Computed values

When CaSc2O4 in Pnma is calculated with r2SCAN, from the elastic constants, the polycrystalline P-wave velocity VP is 8.46 km s⁻¹, the S-wave velocity VS of the polycrystalline aggregate is 4.84 km s⁻¹ and the θD from the elastic constants Cij is 702 K.

When RuIr₂Te₆ in No. 12 is calculated with r2SCAN, from the elastic constants, the polycrystalline P-wave velocity VP is 4.25 km s⁻¹, the S-wave velocity VS of the polycrystalline aggregate is 2.47 km s⁻¹ and the θD from the elastic constants Cij is 280 K.